Computed values

At the r²SCAN+rVV10 level, RbZnScTe₃ (Cmcm) shows a cell volume per atom of 32 Å^3/atom.